Relaxed structures from a DFT study of these cases:
- N on O's site with added H near the interface of amorphous HfO2 on amorphous InGa3Zn2O8
- N on O's site near the interface of amorphous HfO2 on amorphous InGa3Zn2O8

They can include metastable forms and reference structures, such as a clean host or a free molecule. Learned potentials proposed many of the starting structures, and made any amorphous part.

A periodic cell (Ga30HHf40In10NO159Zn20, charge +2), relaxed in r2SCAN:
261
Lattice="11 0 0 0 11 0 0 0 25.96" pbc="T T T"
O 6.299 8.393 0.009
Ga 0.874 4.861 0.197
O 0.65 1.362 0.405
Ga 1.816 9.399 0.577
O 4.293 0.014 0.673
O 4.533 5.757 0.736
O 0.462 8.16 0.873
O 3.454 8.48 0.914
Zn 4.788 1.911 1.002
O 10.296 5.879 0.958
In 9.752 2.463 1.113
O 7.732 9.969 1.314
Zn 7.313 0.864 1.715
O 1.846 5.55 1.671
O 7.203 5.89 1.729
Zn 7.097 8.001 1.798
In 9.809 9.805 1.861
O 1.075 10.41 1.989
Ga 1.427 1.329 2.147
Zn 5.717 4.608 2.068
Ga 4.516 9.806 2.105
O 3.179 2.062 2.201
O 6.235 2.664 2.158
Ga 0.528 6.817 2.275
O 0.613 3.069 2.406
In 3.492 6.8 2.448
O 9.023 7.803 2.419
O 9.372 0.871 2.48
O 8.948 3.772 2.591
Ga 8.911 5.671 2.572
Zn 2.633 3.88 2.704
O 5.261 8.114 2.864
O 5.806 0.088 2.978
O 1.744 7.891 3.161
O 4.249 4.934 3.382
O 3.386 10.203 3.522
Zn 7.556 2.944 3.623
O 10.619 5.853 3.579
Zn 4.095 1.057 3.714
Ga 1.548 9.696 3.758
Ga 0.156 4.114 3.888
O 1.182 0.809 4.104
O 10.298 9.681 4.059
O 8.23 6.069 4.373
In 10.097 0.846 4.521
Ga 6.781 10.694 4.468
O 1.897 4.319 4.59
In 9.078 7.979 4.586
Ga 5.479 7.901 4.715
O 7.115 8.935 4.753
O 8.03 1.066 4.904
O 3.53 6.956 4.877
O 10.254 3.046 5.093
Ga 3.474 5.103 5.148
O 6.697 3.598 5.179
O 3.719 2.055 5.263
O 1.608 9.331 5.612
Ga 7.286 5.238 5.664
O 5.934 6.47 5.753
O 5.871 0.355 5.94
In 1.903 1.418 5.995
Ga 2.795 8.081 6.112
Zn 5.077 3.014 6.154
O 4.599 8.772 6.346
O 10.821 0.441 6.633
O 9.721 7.957 6.598
Ga 7.418 1.305 6.688
Zn 10.993 9.414 6.682
Ga 10.441 3.542 6.847
O 4.043 4.597 6.855
Ga 4.71 10.497 7.03
O 3.004 0.098 7.347
O 1.112 2.86 7.292
O 7.971 5.26 7.423
Zn 5.662 7.313 7.411
O 10.564 5.264 7.477
O 6.317 2.469 7.593
O 9.106 2.491 7.661
O 2.154 7.43 7.714
O 8.25 10.931 7.687
Ga 9.148 6.689 7.822
Zn 1.223 5.762 8.066
Ga 9.851 0.784 8.217
O 7.364 7.753 8.301
O 0.479 9.748 8.637
O 5.668 10.587 8.613
Ga 7.389 9.593 8.719
In 7.67 3.656 8.831
Ga 4.243 4.668 8.769
Ga 2.23 10.32 8.83
O 4.608 6.73 8.896
Zn 1.842 2.566 8.96
Zn 5.41 1.579 9.105
O 3.819 2.84 9.139
O 2.503 5.426 9.532
Ga 2.942 7.437 9.468
O 5.981 4.659 9.637
O 9.91 7.022 9.587
O 3.503 9.263 9.664
O 1.993 0.728 9.941
O 8.964 9.587 9.893
O 7.277 1.88 10.03
Ga 10.756 8.703 9.977
O 10.009 1.129 10.069
In 6.318 6.709 10.206
O 6.435 9.02 10.423
O 1.412 7.77 10.562
O 1.272 3.054 10.734
Ga 4.901 10.065 10.69
O 8.744 4.35 10.771
O 4.981 0.963 11.002
Ga 8.449 0.85 11.074
Zn 0.586 0.343 11.181
In 3.176 1.992 11.27
Ga 1.936 4.797 11.271
Ga 9.655 6.196 11.297
H 8.007 4.298 11.412
Ga 8.059 8.925 11.371
O 0.101 5.099 11.58
Zn 6.287 2.476 11.675
O 3.557 3.99 11.726
N 7.984 7.073 11.686
O 4.902 6.721 11.777
O 0.033 9.506 11.81
In 10.356 3.099 11.939
Ga 1.137 7.931 12.428
O 8.128 10.438 12.351
Ga 4.766 5.072 12.483
O 4.766 9.589 12.457
O 7.933 1.861 12.59
O 10.742 1.197 12.742
O 2.527 0.724 12.805
O 6.206 3.992 12.801
O 2.147 6.215 12.815
O 10.502 7.089 12.958
O 7.465 7.148 13.072
Zn 5.63 8.006 13.104
O 1.221 3.499 13.373
Zn 10.107 10.349 13.384
Zn 3.402 10.126 13.607
O 9.666 4.151 13.695
Hf 0.36 5.339 13.818
O 2.056 8.528 13.989
Hf 7.322 0.736 14.223
Hf 1.385 1.69 14.159
O 4.42 5.232 14.357
O 5.593 1.965 14.696
Zn 8.522 6.667 14.675
Hf 3.194 6.865 14.702
O 4.936 7.913 14.896
O 8.821 10.553 14.864
Hf 5.862 3.971 14.966
O 0.477 10.833 15.032
O 5.999 10.536 15.291
O 8.303 2.05 15.403
O 7.484 5.017 15.391
O 1.721 5.57 15.36
O 2.818 2.236 15.504
O 10.162 5.817 15.518
O 3.22 10.495 15.488
O 0.018 2.304 15.604
Hf 9.318 3.868 15.788
Hf 9.843 0.756 16.146
Hf 4.52 0.909 16.131
O 7.897 7.805 16.101
Hf 1.503 9.444 16.175
Hf 6.133 8.807 16.45
O 2.67 7.658 16.563
O 10.967 8.036 16.65
O 5.514 3.934 16.942
O 0.014 4.093 17.102
Hf 0.727 6.178 17.075
Hf 1.813 2.986 17.16
O 5.442 7.135 17.516
O 10.211 10.323 17.515
O 5.921 1.174 17.579
O 8.48 4.264 17.599
Hf 9.135 8.452 17.696
Hf 6.865 5.596 17.774
O 7.507 9.684 17.836
O 9.466 1.788 17.897
O 3.503 1.904 17.889
O 4.925 9.684 17.919
O 2.151 10.077 17.876
O 2.232 4.806 18.015
Hf 3.657 8.056 18.437
O 1.023 1.719 18.466
O 8.239 6.832 18.643
Hf 5.293 2.835 18.767
Hf 10.033 3.623 18.913
O 10.749 5.752 18.882
O 1.641 7.489 18.949
Hf 6.4 10.926 19.203
Hf 10.067 0.379 19.271
Hf 2.675 0.485 19.325
O 6.073 4.771 19.363
O 10.125 8.426 19.508
O 3.823 6.455 19.681
O 6.916 2.085 19.769
Hf 1.771 5.603 19.925
O 4.629 0.91 19.965
O 3.237 9.41 20.074
O 8.343 10.783 20.096
O 8.814 4.516 20.214
O 0.785 10.776 20.177
O 0.719 3.87 20.28
O 4.228 3.429 20.419
Hf 9.455 6.493 20.428
O 9.868 2.059 20.46
Hf 0.958 8.754 20.507
O 6.125 9.734 20.912
O 2.357 1.624 21.097
Hf 4.732 5.317 21.182
Hf 7.602 3.234 21.293
O 0.405 6.779 21.25
O 8.045 7.674 21.293
Hf 0.551 2.286 21.554
O 2.644 5.561 21.742
Hf 8.083 9.615 21.8
Hf 4.36 9.04 21.868
O 10.261 9.459 21.908
Hf 4.21 2.009 21.998
O 6.636 4.893 21.951
O 5.285 7.171 22.015
O 2.284 8.42 22.129
O 9.138 5.698 22.436
O 6.226 2.133 22.495
O 4.217 10.964 22.511
O 8.706 2.816 22.935
O 4.249 3.975 22.896
Hf 7.237 6.664 22.934
O 0.48 3.485 23.128
Hf 1.637 6.751 23.08
O 0.429 0.935 23.235
O 7.192 8.694 23.477
O 8.658 10.761 23.464
Hf 10.648 10.149 23.722
Hf 9.652 4.396 23.875
O 3.171 1.726 24.003
O 0.355 8.214 23.966
O 4.278 8.933 24.012
Hf 7.111 2.205 24.413
O 3.116 6.364 24.398
O 0.32 5.798 24.511
O 5.809 5.968 24.466
Hf 3.933 10.875 24.561
O 6.081 0.314 24.689
Hf 1.277 2.185 24.678
O 8.504 6.574 24.709
Hf 4.152 4.484 24.785
O 8.017 3.954 25.042
O 1.937 10.325 24.974
Hf 7.501 9.947 25.141
O 5.426 3.004 25.404
Hf 10.204 7.371 25.39
Hf 4.645 7.466 25.353
O 10.673 3.515 25.533
O 2.337 3.832 25.478
O 9.588 9.413 25.467
Zn 7.226 5.516 25.824
O 8.218 1.318 25.901

A periodic cell (Ga30HHf40In10NO159Zn20, charge +2), relaxed in r2SCAN:
261
Lattice="11 0 0 0 11 0 0 0 25.96" pbc="T T T"
O 6.296 8.366 0.02
Ga 0.86 4.825 0.203
O 0.612 1.315 0.394
Ga 1.804 9.339 0.559
O 4.521 5.718 0.739
O 4.287 10.972 0.668
O 0.467 8.087 0.871
O 3.441 8.435 0.908
Zn 4.754 1.877 0.982
O 10.268 5.824 0.972
In 9.73 2.411 1.103
O 7.667 9.94 1.333
Zn 7.255 0.826 1.721
O 1.833 5.495 1.682
O 7.18 5.841 1.706
Zn 7.077 7.939 1.775
In 9.804 9.777 1.819
O 1.068 10.361 1.954
Ga 1.405 1.282 2.137
Zn 5.706 4.553 2.078
Ga 4.498 9.753 2.093
O 3.159 2.016 2.189
O 6.219 2.594 2.151
Ga 0.521 6.757 2.284
O 8.977 7.772 2.337
O 0.587 3.022 2.399
O 9.32 0.817 2.466
Ga 8.897 5.583 2.531
In 3.479 6.746 2.458
O 8.88 3.696 2.559
Zn 2.63 3.83 2.709
O 5.239 8.061 2.855
O 5.784 0.047 2.989
O 1.73 7.838 3.16
O 4.248 4.88 3.385
O 3.367 10.145 3.501
Zn 7.553 2.831 3.647
O 10.588 5.79 3.572
Zn 4.06 0.998 3.707
Ga 1.521 9.644 3.736
Ga 0.17 4.059 3.905
O 10.306 9.604 3.975
O 1.171 0.737 4.074
O 8.168 6.02 4.288
In 10.082 0.764 4.5
In 9.044 7.928 4.497
Ga 6.744 10.628 4.486
O 1.905 4.263 4.579
Ga 5.44 7.855 4.715
O 7.091 8.863 4.712
O 8.018 0.959 4.937
O 3.483 6.89 4.881
O 10.237 2.943 5.032
O 6.617 3.513 5.139
Ga 3.479 5.041 5.175
O 3.682 1.945 5.279
Ga 7.213 5.164 5.555
O 1.625 9.31 5.601
O 5.886 6.402 5.719
O 5.872 0.231 5.994
In 1.897 1.21 6.022
Ga 2.764 8.014 6.131
Zn 5.053 2.877 6.181
O 4.58 8.675 6.361
O 9.731 7.877 6.459
O 10.797 0.297 6.554
Zn 0.011 9.291 6.677
Ga 7.458 1.109 6.769
Ga 10.437 3.366 6.803
O 4.072 4.503 6.857
Ga 4.737 10.368 7.119
O 1.046 2.616 7.323
O 10.533 5.114 7.297
O 7.932 5.174 7.281
O 3.029 0.001 7.405
Zn 5.657 7.207 7.412
O 6.29 2.305 7.603
O 9.067 2.287 7.564
Ga 9.127 6.586 7.616
O 2.044 7.408 7.713
O 8.291 10.739 7.791
Ga 9.92 0.595 8.206
Zn 0.956 5.842 8.239
O 7.395 7.625 8.25
In 7.696 3.594 8.679
O 0.391 9.793 8.658
O 5.746 10.418 8.653
Ga 4.209 4.638 8.788
O 4.556 6.637 8.896
Ga 7.447 9.404 8.858
Ga 2.192 10.309 8.9
Zn 1.774 2.609 9.02
Zn 5.453 1.539 9.196
O 3.786 2.822 9.163
O 10.196 6.872 9.208
Ga 2.855 7.366 9.451
O 6.008 4.59 9.607
O 2.385 5.431 9.582
O 3.458 9.157 9.595
O 1.957 0.742 9.983
O 9.911 0.978 10.036
Ga 10.729 8.659 10.01
O 7.168 2.008 10.088
O 8.954 9.281 10.117
In 6.322 6.636 10.18
O 8.895 4.101 10.435
O 6.441 8.841 10.49
O 1.341 7.803 10.604
Ga 4.886 9.896 10.628
Ga 9.601 5.825 10.658
O 4.852 0.728 10.812
O 1.191 3.108 10.776
Ga 8.322 0.901 11.021
Zn 0.49 0.411 11.143
In 3.281 2.002 11.238
N 8.145 6.771 11.326
Ga 1.868 4.798 11.403
Zn 7.193 3.44 11.538
O 3.572 4.04 11.687
O 0.013 5.285 11.681
Ga 7.981 8.791 11.694
O 5.062 6.74 11.882
O 0.078 9.578 11.862
In 10.279 3.125 12.027
H 7.89 6.337 12.214
O 7.754 10.636 12.228
O 4.592 9.461 12.396
O 8.317 2.085 12.499
Ga 4.738 5.101 12.536
Ga 1.138 8.03 12.498
O 10.958 1.27 12.806
O 2.116 6.311 12.832
O 2.8 0.915 12.938
O 6.283 4.211 12.959
Zn 5.688 8.095 13.201
O 1.277 3.682 13.35
O 10.6 7.39 13.425
O 7.609 8.191 13.418
Zn 10.358 10.402 13.469
Zn 3.452 10.216 13.647
O 9.694 4.199 13.801
Hf 0.266 5.492 13.875
O 2.126 8.626 14.043
Hf 7.408 0.804 14.1
Hf 1.533 1.896 14.126
O 4.312 5.253 14.382
Zn 8.994 7.476 14.614
O 5.716 2.036 14.679
Hf 3.173 6.92 14.72
O 8.917 10.662 14.748
Hf 5.762 4.027 15.038
O 4.913 7.968 14.959
O 0.542 10.82 15.047
O 8.445 2.128 15.338
O 6.115 10.62 15.269
O 1.663 5.662 15.377
O 2.998 2.421 15.504
O 3.305 10.573 15.542
O 7.346 5.072 15.591
O 10.075 5.949 15.615
O 0.35 2.219 15.762
Hf 9.143 4.074 15.815
Hf 9.925 0.847 16.12
Hf 4.588 1.01 16.107
O 7.95 7.899 16.165
Hf 1.559 9.471 16.166
Hf 6.156 8.878 16.44
O 2.688 7.682 16.601
O 10.979 8.115 16.697
O 5.408 3.928 17.011
O 10.953 4.135 17.067
Hf 0.686 6.216 17.092
Hf 1.812 2.998 17.157
O 5.461 7.18 17.531
O 10.134 10.386 17.512
O 5.928 1.197 17.612
O 8.433 4.272 17.717
Hf 6.848 5.631 17.799
Hf 9.138 8.506 17.767
O 9.498 1.836 17.89
O 3.483 1.885 17.897
O 4.943 9.7 17.945
O 7.49 9.71 17.903
O 2.149 10.098 17.901
O 2.181 4.829 18.023
Hf 3.673 8.08 18.44
O 1.023 1.787 18.562
O 8.229 6.854 18.683
Hf 5.266 2.844 18.799
Hf 10.044 3.65 18.907
O 10.745 5.769 18.913
O 1.647 7.509 18.989
Hf 6.398 10.942 19.233
Hf 10.066 0.427 19.264
Hf 2.659 0.508 19.327
O 6.051 4.777 19.406
O 10.133 8.438 19.558
O 3.835 6.462 19.683
O 6.905 2.088 19.798
Hf 1.772 5.613 19.93
O 4.614 0.926 19.998
O 3.24 9.411 20.102
O 8.357 10.8 20.127
O 0.767 10.787 20.186
O 0.712 3.904 20.336
O 8.832 4.527 20.26
O 4.177 3.438 20.431
O 9.835 2.09 20.477
Hf 9.461 6.495 20.453
Hf 0.97 8.771 20.529
O 6.135 9.744 20.944
O 2.343 1.613 21.138
Hf 4.747 5.313 21.178
Hf 7.625 3.232 21.291
O 0.408 6.785 21.28
O 8.051 7.68 21.322
Hf 0.538 2.295 21.55
O 2.667 5.59 21.752
Hf 8.099 9.623 21.812
Hf 4.363 9.035 21.868
O 10.266 9.463 21.947
Hf 4.195 1.998 21.996
O 6.641 4.883 21.976
O 5.296 7.169 22.023
O 2.276 8.43 22.169
O 6.216 2.132 22.508
O 9.138 5.698 22.47
O 4.206 10.951 22.523
O 4.236 3.962 22.901
Hf 7.234 6.656 22.941
O 8.694 2.797 22.958
O 0.466 3.473 23.147
Hf 1.618 6.753 23.088
O 0.416 0.925 23.241
O 7.2 8.689 23.502
O 8.656 10.758 23.498
Hf 10.656 10.14 23.754
Hf 9.642 4.371 23.892
O 3.158 1.707 24.028
O 0.321 8.19 23.991
O 4.282 8.911 24.023
Hf 7.088 2.177 24.402
O 3.096 6.344 24.419
O 0.307 5.778 24.535
O 5.79 5.945 24.466
Hf 3.91 10.851 24.558
O 6.056 0.295 24.68
Hf 1.257 2.163 24.676
O 8.475 6.536 24.735
Hf 4.127 4.459 24.791
O 1.91 10.28 24.961
O 8.021 3.893 25.086
Hf 7.485 9.945 25.136
Hf 4.625 7.436 25.349
O 5.414 2.985 25.407
Hf 10.176 7.336 25.409
O 10.66 3.48 25.543
O 2.322 3.803 25.488
O 9.575 9.4 25.517
Zn 7.184 5.454 25.807
O 8.172 1.238 25.916

A periodic cell (Ga30HHf40In10NO159Zn20, charge +2), relaxed in r2SCAN:
261
Lattice="11 0 0 0 11 0 0 0 25.96" pbc="T T T"
O 6.291 8.393 0.008
Ga 0.853 4.861 0.185
O 0.615 1.331 0.368
Ga 1.806 9.355 0.547
O 4.509 5.74 0.72
O 4.281 10.978 0.661
O 0.542 8.037 0.813
O 3.445 8.451 0.91
Zn 4.752 1.885 0.966
O 10.258 5.841 0.955
In 9.732 2.421 1.083
O 7.689 9.955 1.339
Zn 7.269 0.845 1.731
O 1.818 5.49 1.686
O 7.174 5.857 1.705
Zn 7.074 7.963 1.791
In 9.772 9.804 1.856
O 1.015 10.349 1.943
Zn 5.691 4.571 2.044
Ga 1.39 1.271 2.121
O 6.199 2.608 2.134
Ga 4.489 9.75 2.09
O 3.141 2.006 2.164
Ga 0.503 6.768 2.274
O 0.572 3 2.403
In 3.46 6.743 2.448
O 9.031 7.776 2.351
O 9.325 0.854 2.491
O 8.908 3.719 2.543
Ga 8.899 5.607 2.507
Zn 2.601 3.817 2.686
O 5.219 8.048 2.864
O 5.771 0.027 2.996
O 1.711 7.836 3.168
O 4.229 4.857 3.359
O 3.333 10.148 3.477
Zn 7.528 2.914 3.577
O 10.59 5.791 3.572
Zn 4.063 0.992 3.666
Ga 1.501 9.639 3.741
Ga 0.142 4.052 3.892
O 10.306 9.608 4.035
O 1.162 0.726 4.073
O 8.178 6.012 4.284
In 10.078 0.796 4.512
In 9.071 7.897 4.518
Ga 6.748 10.579 4.466
O 1.882 4.222 4.579
Ga 5.45 7.809 4.707
O 7.099 8.814 4.704
O 3.477 6.835 4.874
O 8.035 0.86 4.996
O 10.215 2.976 5.071
O 6.665 3.503 5.132
Ga 3.467 4.981 5.145
O 3.711 1.937 5.242
Ga 7.25 5.153 5.561
O 1.618 9.269 5.614
O 5.904 6.37 5.726
O 5.874 0.128 6.003
In 1.93 1.222 5.984
Zn 5.104 2.834 6.131
Ga 2.75 7.958 6.111
O 4.573 8.603 6.364
O 9.713 7.836 6.524
O 10.809 0.309 6.566
Zn 10.963 9.299 6.625
Ga 7.44 0.974 6.784
Ga 10.459 3.367 6.843
O 4.083 4.439 6.823
Ga 4.741 10.28 7.129
O 1.101 2.643 7.289
O 7.927 5.171 7.311
Zn 5.67 7.166 7.412
O 3.049 10.972 7.374
O 10.492 5.091 7.479
O 6.314 2.22 7.558
O 9.126 2.291 7.651
Ga 9.143 6.567 7.743
O 2.067 7.357 7.721
O 8.328 10.677 7.863
Ga 9.942 0.592 8.222
Zn 0.986 5.824 8.254
O 7.41 7.547 8.356
In 7.64 3.549 8.619
O 0.373 9.817 8.64
Ga 4.198 4.54 8.728
O 5.782 10.303 8.66
Ga 2.21 10.206 8.829
O 4.584 6.548 8.872
Ga 7.454 9.341 8.911
Zn 1.846 2.416 8.962
Zn 5.448 1.428 9.153
O 3.798 2.729 9.158
O 10.21 7.005 9.368
Ga 2.92 7.298 9.44
O 3.526 9.087 9.489
O 5.945 4.454 9.576
O 2.414 5.334 9.561
O 2.06 0.592 9.968
O 7.215 1.931 10.018
O 9.915 0.922 10.079
Ga 10.786 8.794 10.067
In 6.346 6.492 10.167
O 8.925 9.224 10.279
O 8.507 4.262 10.638
O 1.43 7.832 10.572
O 6.443 8.706 10.555
Ga 4.857 9.808 10.646
O 1.193 2.831 10.737
O 4.951 0.634 10.853
Ga 8.322 0.876 11.038
N 8.219 5.625 11.118
Ga 9.978 6.373 11.117
Zn 0.577 0.552 11.154
In 3.349 1.848 11.228
Ga 1.861 4.507 11.233
Zn 6.845 3.203 11.456
O 0.102 5.013 11.527
O 3.53 3.893 11.726
O 5.016 6.6 11.772
Ga 7.869 8.947 11.805
O 0.192 9.65 11.877
In 10.132 3.127 12.063
H 7.901 5.498 12.085
O 7.615 10.684 12.29
Ga 1.272 8.065 12.439
O 4.436 9.281 12.356
O 8.232 2.083 12.492
Ga 4.616 5.043 12.556
O 10.538 7.192 12.733
O 10.877 1.306 12.808
O 2.715 0.864 12.938
O 6.192 4.143 12.901
O 2.182 6.372 12.898
O 7.599 7.678 13.049
Zn 5.609 7.931 13.113
O 1.275 3.68 13.352
Zn 10.394 10.456 13.472
O 9.673 4.316 13.719
Zn 3.478 10.192 13.657
Hf 0.384 5.478 13.793
Hf 7.345 0.874 14.136
Hf 1.473 1.875 14.135
O 1.992 8.63 14.116
O 4.351 5.273 14.416
Zn 8.459 6.875 14.647
O 5.644 2.083 14.705
O 8.913 10.738 14.704
Hf 3.179 6.952 14.756
O 4.938 7.983 14.919
Hf 5.867 4.084 15.009
O 0.565 10.978 15.084
O 8.357 2.205 15.338
O 6.092 10.656 15.257
O 7.478 5.188 15.369
O 1.692 5.654 15.386
O 2.882 2.374 15.527
O 10.154 6.003 15.468
O 3.317 10.555 15.538
O 0.109 2.437 15.62
Hf 9.308 4.05 15.787
Hf 9.874 0.915 16.106
Hf 4.549 1.036 16.129
O 7.894 7.958 16.128
Hf 1.529 9.536 16.185
Hf 6.121 8.925 16.458
O 2.661 7.727 16.614
O 10.974 8.168 16.681
O 5.533 4.028 16.982
O 10.988 4.234 17.091
Hf 0.721 6.303 17.092
Hf 1.797 3.09 17.157
O 5.44 7.231 17.53
O 10.145 10.453 17.48
O 5.913 1.254 17.597
O 8.455 4.387 17.588
Hf 9.123 8.565 17.719
Hf 6.839 5.706 17.83
O 9.463 1.915 17.867
O 3.492 1.997 17.904
O 7.487 9.783 17.869
O 2.152 10.169 17.896
O 2.215 4.899 18.029
O 4.928 9.761 17.959
O 1.007 1.823 18.468
Hf 3.652 8.139 18.469
O 8.227 6.937 18.663
Hf 5.281 2.913 18.787
Hf 10.016 3.727 18.904
O 10.735 5.848 18.89
O 1.629 7.575 18.973
Hf 10.044 0.484 19.247
Hf 6.39 10.998 19.233
Hf 2.661 0.577 19.326
O 6.039 4.864 19.401
O 10.119 8.523 19.521
O 3.813 6.541 19.711
O 6.905 2.159 19.777
Hf 1.756 5.684 19.937
O 4.615 0.98 19.984
O 3.215 9.489 20.099
O 8.347 10.862 20.123
O 8.775 4.601 20.192
O 0.75 10.871 20.168
O 0.691 3.951 20.285
O 9.829 2.157 20.446
O 4.21 3.487 20.43
Hf 9.45 6.563 20.436
Hf 0.941 8.844 20.53
O 6.128 9.795 20.938
O 2.34 1.696 21.107
Hf 4.721 5.366 21.201
Hf 7.615 3.286 21.301
O 0.393 6.85 21.258
O 8.046 7.733 21.31
Hf 0.525 2.348 21.543
O 2.629 5.609 21.752
Hf 8.093 9.673 21.819
Hf 4.349 9.081 21.87
O 10.269 9.52 21.929
Hf 4.2 2.051 22.002
O 6.626 4.927 21.97
O 5.294 7.219 22.025
O 2.269 8.471 22.151
O 9.133 5.72 22.422
O 6.223 2.167 22.49
O 4.196 10.999 22.511
O 8.7 2.845 22.943
O 4.232 4.005 22.899
Hf 7.238 6.699 22.935
O 0.461 3.523 23.128
Hf 1.617 6.792 23.087
O 0.422 0.965 23.216
O 7.228 8.72 23.505
O 8.666 10.795 23.502
Hf 10.657 10.183 23.754
Hf 9.625 4.433 23.895
O 3.155 1.743 24.017
O 0.296 8.224 23.958
O 4.28 8.951 24.009
Hf 7.099 2.202 24.405
O 3.096 6.384 24.4
O 0.304 5.814 24.519
O 5.795 5.981 24.457
Hf 3.91 10.887 24.555
O 6.056 0.321 24.677
Hf 1.253 2.205 24.662
O 8.5 6.518 24.702
Hf 4.13 4.495 24.793
O 1.91 10.3 24.95
O 8.012 3.921 25.078
Hf 7.49 9.979 25.168
Hf 4.635 7.476 25.343
O 5.409 3.007 25.396
Hf 10.178 7.38 25.402
O 10.659 3.508 25.525
O 2.318 3.84 25.473
O 9.593 9.424 25.52
Zn 7.186 5.49 25.804
O 8.188 1.267 25.895
